First-principles data

MgO (magnesium oxide), N_O-N_O, charge +2, spin 1, about D2h symmetry, nucleus: Mg with 5 O at 2.03 to 2.11 Å and 1 N at 2.34 Å, 2.34 Å from the atom with the most spin, mean of 4 alike by PBEsol on HSE06 geometries → quadrupole coupling eQVzz/h of ²⁵Mg 4.00 MHz, net spin on the atom (in its Voronoi cell) 0.028 electrons